With SevenNet-0 (machine-learned potential), we obtain for YScO3 (space group No. 146) a ΔHf of -3.5 eV/atom. With PW91, we obtain for the (100) surface of TiMn2Sn (space group No. 40) (8.8 Å film) (remark: doubtful) a magnetic moment per atom of 0.8 μ_B/atom. Calculations on Bi4Sb4S6Te5Se (space group Pm) with rev-vdW-DF2 yield a ΔHf of -0.3 eV/atom. Calculations on Sc2GaAlN4 (space group No. 123) with MACE-MPA-0 (machine-learned potential) yield an incompressibility of 198 GPa. With PET-OMAD-S+D3(BJ) (machine-learned potential), we obtain for the (010) surface of ZrTiS4 (space group No. 11) (3.7 Å film) a surface energy σ of 0.8 J/m2. Calculations on a neutral hydrogen interstitial defect (H_i) in hcp Cu (space group No. 194) (36-atom cell, from the pure elements) with LDA (remark: doubtful: it includes the strain energy of another functional's geometry) yield a formation enthalpy of -0.1 eV. With PBE, we obtain for a neutral vacancy on the arsenic sublattice (VAs) in Tl3AsSe3 (space group No. 160) (28-atom cell, from the pure elements) a formation enthalpy of 1.5 eV. With LDA, we obtain for TiGe2O6 (space group C2) a volume of 14 Å3/atom. With PBE, we obtain for the (11-20) surface of AlGaO3 (space group No. 161) (4.9 Å film) an EA of 4.7 eV. With PET-OMat-S (machine-learned potential), we obtain for the (010) surface of BiSbSTe2 (space group No. 6) (10.5 Å film) a surface energy σ of 0.3 J/m2. Calculations on a neutral vacancy on the silicon sublattice (VSi) in LuScSi2O7 (space group No. 5) (33-atom cell) with HSEsol yield a theoretical largest gap near EF of 3.210 eV, a theoretical HOMO-LUMO energy gap ΔEHL of 2.530 eV, a M_tot per cell of 4 μ_B and a max. atomic spin moment ms of 0.920 μ_B. Calculations on arsenic on the selenium site (AsSe) (site 3 of 3) in SnSSe (space group No. 8) (12.5% As) with PBE (remark: doubtful) yield a M_tot per cell of 0.335 μ_B and a max. atomic spin moment ms of 0.075 μ_B. With PBE+D3(BJ), we obtain for As substituting for Ge in Si4Ge3C (space group P-43m) (1 in 24) an average DOS within approximately ±0.4 eV of the Fermi level of 0.091 states/eV per atom. With PET-OMAD-S (machine-learned potential), we obtain for TaNbO5 (space group No. 10) a volume of 18 Å3/atom. Calculations on the (11-20) surface of MnVN2 (space group R-3m) (7.2 Å film) with PBE yield a mean nearest-neighbour (NN) spacing of 1.956 Å, a slab thickness between the outermost nuclei of 5.816 Å and a shortest interatomic contact of 1.888 Å. Calculations on a slab cut parallel to the (001) plane of ScN (about 14 Å thick, with Al for the outermost Sc) with PBEsol yield an EA of 5.2 eV. Calculations on neutral tantalum on the tungsten site (TaW) in TaWS2Se2 (space group No. 156) (24-atom cell) with PBE+D3(BJ) yield an average DOS within approximately ±0.4 eV of the Fermi level of 0.474 states/eV per atom. Calculations on a neutral vacancy on the aluminum sublattice (VAl) (site 5 of 8) in Al8P7As (space group No. 160) (48-atom cell) with PBE (remark: doubtful: the moment doesn't fit the electron count, so bands are partly filled on this k-mesh) yield a M_tot per cell of 1.952 μ_B and a max. atomic spin moment ms of 0.239 μ_B. Calculations on the (001) surface of Hf3S4 (space group C2/m) (16.9 Å film) with PBEsol yield a mean nearest-neighbour (NN) spacing of 2.508 Å, a slab thickness between the outermost nuclei of 14.43 Å and a shortest interatomic contact of 2.422 Å. With LDA, we obtain for the (110) surface of Ti2NbN3 (space group I4/mmm) (4.3 Å film) an average DOS within approximately ±0.2 eV of the Fermi level of 0.630 states/eV per atom. Calculations on the (110) surface of zinc-blende SiGe (5.9 Å film, hydrogen-capped) with PBE yield a theoretical smallest direct gap of 1.671 eV. With r2SCAN, we obtain for a slab cut parallel to the (001) plane of Sn (about 9 Å thick, with Bi for the outermost Sn) an average DOS within approximately ±0.2 eV of the Fermi level of 0.518 states/eV per atom. Calculations on a (110) film of AlCu (about 14 Å thick, with Ga for the outermost Al) with PBEsol yield a mean nearest-neighbour (NN) spacing of 2.545 Å, a thickness excluding van der Waals radii of 12.54 Å and a substituent–host nearest-neighbor distance in the film of 2.601 Å. With PBEsol, we obtain for vanadium on the tungsten site (site 3 of 4) in WMo (space group No. 25) (1 in 16) a unit-cell parameter a of 4.436 Å, a b-axis length of 4.437 Å, a length of lattice vector c of 6.274 Å, a doped-site bond distance d_avg, averaged over the 8 nearest neighbours of 2.703 Å and a relative change in volume per atom of -0.547 %.